First-principles data

| formula | space group | case | theory | result |
|---|---|---|---|---|
| Fe-Co-Ga compound Fe3Co3Ga2 | Pmmm | - | PBEsol+DMFT at 600 K with a fixed double counting, paramagnetic | paramagnet's gap by DMFT 0.0 eV; largest instantaneous local moment along one axis by DMFT 2.69 μB; paramagnet's largest lasting local moment along one axis by DMFT 2.45 μB |
| ordered MgSe0.8S0.2 | Immm | - | r2SCAN meta-GGA | formation energy -1.50 eV/atom |
| HfMnSb2 | P-3m1 | - | DFT (PBEsol) | volume 21.4 Å³/atom |
| Rh-Sn compound Rh3Sn | P6_3/mmc | - | r2SCAN meta-GGA | magnetic moment 0.00 μB/atom |
| Sc3Co2Si3 | Cmcm | - | r2SCAN meta-GGA | formation energy -0.80 eV/atom |
| CaCoNiSi2 (calcium cobalt nickel silicide) | I-4m2 | - | linear response in PBEsol | electron-phonon coupling λ 0.23 |
| Fe-Co compound Fe8Co | I4/mmm | (211) surface | r2SCAN meta-GGA | work function 4.25 eV |
| Ba1 In2 S2 Te2 | C2 | - | r²SCAN+rVV10 | density 4.87 g/cm³; cohesive energy 3.74 eV/atom |
| RbLiS (rubidium lithium sulfide) | P4/nmm | (001) surface | r2SCAN meta-GGA | ionization potential 2.44 eV |
| calcium metasilicate-walstromite | - | gap: HSE06, wavelength: 589, thickness: 500 | r²SCAN with independent particles and HSE06's gap, at 589 nm | refractive index at 589 nm, if that lies below the direct gap 1.67; birefringence at 589 nm, if that lies below the direct gap 0.007 |
| cadmium metagermanate ilmenite | R-3 | - | derived from the RPA on formation and cohesion (on r²SCAN's orbitals) | formation energy per O atom by the RPA -2.79 eV |
| tribarium silicate (Ba3SiO5) | I4/mcm | - | diffusion Monte Carlo on cohesion (with LDA's fixed nodes) | cohesive energy by diffusion Monte Carlo 5.85 eV per atom |
| BiSc4Te3 (bismuth scandium telluride) | I4/mmm | - | the RPA on the bulk modulus (on r²SCAN's orbitals) | bulk modulus by the RPA 65.2 GPa |
| Cd2Zn2Te3Se | C2 | - | r²SCAN+rVV10 | bulk modulus 50 GPa |
| Al4 C2 S1 Se1 | I-4 | - | AFQMC on the volume (against r²SCAN) | correction by AFQMC to the volume 0.1 % |
| BiCu7O12 (bismuth copper oxide) | Im-3 | - | r²SCAN+U | density 7.27 g/cm³; energy above competing phases 115 meV/atom |